optB88-vdW//r²SCAN+rVV10 predicts that the reaction MoO2Br* + H2 → MoHOBr(OH)* on amorphous Si3N4 with 4.3 NH2 and 4.3 NH per nm², carrying the product of N-H* + MoO2Br2 → N-MoO2Br* + HBr (1.16 nm² cell) (remark: not checked against measurements; its edge-sharing tetrahedra may be unusually reactive; one patch of a glass that a learned potential made; the precursor's own reaction is doubtful; the slab has a lower form) has a reaction energy (from the separated reactants to the adsorbed products) of 0.70 eV.
optB88-vdW//r²SCAN+rVV10 gives the reaction Mo(C6H6)2 → Mo(C6H6)* + C6H6 on amorphous WO3 with 4.1 OH per nm² (a model of tungsten's native oxide) (1.46 nm² cell) (remark: r2SCAN+rVV10 missed its lab check on barriers; a lower path may exist; a structure isn't fully relaxed; from a constrained structure, not a true saddle; may be too low, as electrons probably enter the slab's coarsely sampled conduction band; one patch of a glass that a learned potential made) a transition-state energy (relative to the separated reactants) of -0.59 eV.
HSE06 on r²SCAN geometries gives an In atom (bonded to 5 O; 3.91 Å from the defect) at an O vacancy holding one H (charge +1; as H on metal; the missing O was bonded to 4 In; nearest metals In at 2.1 Å, In at 2.2 Å, In at 2.2 Å, In at 2.4 Å and Zn at 3.5 Å) in amorphous In-Zn mixed oxide with a molar In-to-Zn ratio of 1:1 (remark: such values missed their lab check, which had only other elements; a learned potential made the glass) a quadrupole coupling C_Q of ¹¹⁵In of 219 MHz.
scalar-relativistic LDA gives an isolated pair of neutral Fe and Sr atoms (lowest electronic state found, relative to the separate atoms) (remark: not checked against measurements) an interaction energy (2 Å apart) of -0.868 eV, an interaction energy (2.2 Å apart) of -1.294 eV and an interaction energy (2.4 Å apart) of -1.048 eV.